At the ωB97M-V//ωB97X-D3(BJ) level, the gas-phase dissociation Zr(vinyl)(OMe)3⁻ → Zr(OMe)3 + C2H3⁻ (remark: not checked against measurements; the ion is at best metastable) shows a dissociation energy at 0 K of 2.43 eV. According to DFT-r2SCAN, interstitial Pt in α-Si3N4 (P31c) has a distance from the Pt atom to its nearest neighbour, N (charge +2) of 2.14 Å, a distance from the Pt atom to its nearest neighbour, N (charge +1) of 2.18 Å, a distance from the Pt atom to its nearest neighbour, N (charge 0) of 2.15 Å, a distance from the Pt atom to its nearest neighbour, N (charge -1) of 2.31 Å, a distance from the Pt atom to its nearest neighbour, Si (charge -2) of 2.35 Å and a distance from the Pt atom to its nearest neighbour, Si (charge -4) of 2.36 Å. At the B2GP-PLYP-D3(BJ)//ωB97X-D3(BJ) level, the dissociative attachment process e + CoCl(NH$_{2}$) → Cl + Co(NH$_{2}$)⁻ in the gas phase (remark: not checked against measurements; an electronic state is unsure) shows a thermochemical threshold energy at 0 K of 3.65 eV. According to r2SCAN+rVV10, a single silicon atom on an unsupported h-BN monolayer missing one nitrogen atom (the relaxed defect's two sides differ, and one is called the upper) (remark: r2SCAN+rVV10 missed the one such barrier measured) has an energy relative to the free atom (at the transition state for passing through) of -2.14 eV and an energy relative to an adatom on the pristine sheet (at the transition state for passing through) of -1.40 eV. According to DFT-HSE06, a peroxy linkage formed by self-trapped holes (charge state +2) in an amorphous oxide of In and Ga in the atomic ratio 1:1 (on atoms at most a few Å from an O site at the VB maximum, starting bond distances to Ga/In/In = 1.88/2.06/2.08 Å, E$_{C}$ − E$_{F}$ = 0, ref. perfect film) (remark: a learned potential made the glass; not checked against measurements, and a related check on crystals missed; one site in one model) has a formation energy (charge +2) of 3.37 eV. According to r2SCAN+rVV10//rev-vdW-DF2, the reaction Ti(N(CH3)2)* → Ti(CH3NCH2)* + H* on Al-terminated γ-TiAl(110) (remark: the same calculation in rev-vdW-DF2 missed its lab check; the energy of spin polarization is rev-vdW-DF2's; the barrier may be too low, as DFT didn't follow the whole path; the slab's lower magnetic state isn't used) has an activation barrier from the adsorbed reactant of 0.56 eV. According to r2SCAN+rVV10//rev-vdW-DF2, the dissociation of adsorbed CH$_{2}$C into adsorbed CHC and H on the Ni/Si-terminated NiSi(111) surface (remark: the same calculation in rev-vdW-DF2 missed its lab check) has an activation barrier from the adsorbed reactant of 1.68 eV. At the collision-limit rate theory on r2SCAN-D4//ωB97X-D3(BJ) level, the gas-phase oxidative addition RhH(CO)3 + SiH2Cl2 → RhH2(SiHCl2)(CO)3 (remark: the same calculation in ωB97M-V missed its lab check on rates; no saddle was found, and the real rate may be far lower; may be far slower at low pressure) shows a log10 of an upper bound on the rate constant in cm³ molecule⁻¹ s⁻¹ (100 °C, high-pressure limit) of -9.6, a log10 of an upper bound on the rate constant in cm³ molecule⁻¹ s⁻¹ (200 °C, high-pressure limit) of -9.5, a log10 of an upper bound on the rate constant in cm³ molecule⁻¹ s⁻¹ (300 °C, high-pressure limit) of -9.5 and a log10 of an upper bound on the rate constant in cm³ molecule⁻¹ s⁻¹ (400 °C, high-pressure limit) of -9.6. At the rev-vdW-DF2 level, an adlayer of SiH on Si-terminated C54-TiSi2(111) (1.36 nm² cell) (remark: the surface itself rearranges) shows a work function (13.2 per nm²) of 4.41 eV and a mean Bader charge per adsorbate (13.2 per nm²) of -0.10 e. At the rev-vdW-DF2 level, the band of the skeletal bend at Ge bonded to two F and four O (mixed with the symmetric Ge-F stretch of F bonded to two Ge; 3 modes per cell) on fluorinated rutile GeO2(110), with 5.6 terminal F and 5.6 bridging F per nm² (1.1 nm² cell) (remark: not checked against measurements) shows an infrared intensity (per cell, field normal to the surface) of 61 km/mol. At the DFT-HSE06 level, In_Al near the a-Al$_{2}$O$_{3}$/a-InGaZn$_{4}$O$_{7}$ interface (at a depth of 0.9 Å in amorphous Al$_{2}$O$_{3}$ from interface 1, 4-fold coordinated by O) (remark: one site in one model) shows a net spin moment (charge state +1) of 1 μB, a length of the In atom's shortest bond, to O (charge state +1) of 2.009 Å, an intrinsic atomic orbital (IAO) charge of the In atom (charge state +1) of 1.26 e and a largest Hirshfeld spin of one atom, on O (charge state +1) of 0.88 μB. At the HSE06 on r2SCAN+rVV10 geometries level, tetragonal (P42/nmc) Hf0.5Zr0.5O2 with Ge on 3.12% of the cation sites and uncompensated vacancies on 3.12% of the O sites (stress-free, one quasi-random Zr16Hf15GeO62 cell) (remark: not checked against measurements) shows a calculated band gap (counting any defect levels) of 2.30 eV.